Within r²SCAN+rVV10, Bi2Pt2Ca [P21/m, #11] is found to have a PDOS(EF) of calcium 3d orbitals per eV per atom of Ca of 0.21, a PDOS(EF) of platinum 5d orbitals per eV per atom of Pt of 0.30, a PDOS(EF) of bismuth 6s orbitals per eV per atom of Bi of 0.042 and a PDOS(EF) of bismuth 6p orbitals per eV per atom of Bi of 0.51.
Within r²SCAN, SnAu2Ag5 [Pbam, #55] is found to have a PDOS(EF) of silver 4d orbitals per eV per atom of Ag of 0.046, a PDOS(EF) of gold 5d orbitals per eV per atom of Au of 0.077, a PDOS(EF) of tin 5s orbitals per eV per atom of Sn of 0.085 and a PDOS(EF) of tin 5p orbitals per eV per atom of Sn of 0.59.
Sc4PtSe2S [P2/m, #10] was studied in r²SCAN, where its PDOS(EF) of platinum 5d orbitals per eV per atom of Pt equals 0.11, its PDOS(EF) of scandium 3d orbitals per eV per atom of Sc equals 0.87, its PDOS(EF) of selenium 4p orbitals per eV per atom of Se equals 0.080 and its PDOS(EF) of sulfur 3p orbitals per eV per atom of S equals 0.042.
Within r²SCAN, Rh2Sr2Sb [C2/c, #15] is found to have a PDOS(EF) of strontium 4d orbitals per eV per atom of Sr of 0.12, a PDOS(EF) of rhodium 4d orbitals per eV per atom of Rh of 0.17, a PDOS(EF) of antimony 5s orbitals per eV per atom of Sb of 0.021 and a PDOS(EF) of antimony 5p orbitals per eV per atom of Sb of 0.16.
In5Pt3Y2 [Cmc21, #36] was studied in r²SCAN, where its PDOS(EF) of yttrium 4d orbitals per eV per atom of Y equals 0.76, its PDOS(EF) of platinum 5d orbitals per eV per atom of Pt equals 0.22, its PDOS(EF) of indium 5s orbitals per eV per atom of In equals 0.063 and its PDOS(EF) of indium 5p orbitals per eV per atom of In equals 0.41.
Within r²SCAN+rVV10, Pd5RhBa12 [C2/m, #12] is found to have a PDOS(EF) of barium 5d orbitals per eV per atom of Ba of 0.34, a PDOS(EF) of rhodium 4d orbitals per eV per atom of Rh of 0.065 and a PDOS(EF) of palladium 4d orbitals per eV per atom of Pd of 0.021.
Within r²SCAN, In2Rh3Mg2 [R-3m, #166] is found to have a PDOS(EF) of rhodium 4d orbitals per eV per atom of Rh of 0.42, a PDOS(EF) of indium 5s orbitals per eV per atom of In of 0.059 and a PDOS(EF) of indium 5p orbitals per eV per atom of In of 0.33.
SnAgLa [P63/mmc, #194] was studied in r²SCAN, where its PDOS(EF) of lanthanum 5d orbitals per eV per atom of La equals 0.32, its PDOS(EF) of lanthanum 4f orbitals per eV per atom of La equals 0.029, its PDOS(EF) of silver 4d orbitals per eV per atom of Ag equals 0.028, its PDOS(EF) of tin 5s orbitals per eV per atom of Sn equals 0.005 and its PDOS(EF) of tin 5p orbitals per eV per atom of Sn equals 0.098.
Within r²SCAN+rVV10, VMnTe4 [P2/m, #10] is found to have a PDOS(EF) of manganese 3d orbitals per eV per atom of Mn of 0.15, a PDOS(EF) of vanadium 3d orbitals per eV per atom of V of 0.75, a PDOS(EF) of tellurium 5s orbitals per eV per atom of Te of 0.009 and a PDOS(EF) of tellurium 5p orbitals per eV per atom of Te of 0.31.
Within r²SCAN, Au5PdMg4 [P4/mmm, #123] is found to have a PDOS(EF) of palladium 4d orbitals per eV per atom of Pd of 0.35 and a PDOS(EF) of gold 5d orbitals per eV per atom of Au of 0.055.
Within r²SCAN, RhAuSe4 [P2/m, #10] is found to have a PDOS(EF) of gold 5d orbitals per eV per atom of Au of 0.011, a PDOS(EF) of rhodium 4d orbitals per eV per atom of Rh of 0.016 and a PDOS(EF) of selenium 4p orbitals per eV per atom of Se of 0.017.
Al4PtCo3 [P4/mmm, #123] was studied in r²SCAN, where its PDOS(EF) of cobalt 3d orbitals per eV per atom of Co equals 0.30, its PDOS(EF) of platinum 5d orbitals per eV per atom of Pt equals 0.099 and its PDOS(EF) of aluminum 3p orbitals per eV per atom of Al equals 0.12.